DFT results

## the reaction cyclo[CH2CHCHCHCHCH]* → C6H6* + H* on Ru(0001)
optB88-vdW//rev-vdW-DF2 results
remark: not checked against measurements
ΔE_rxn (species adsorbed separately): -0.53 eV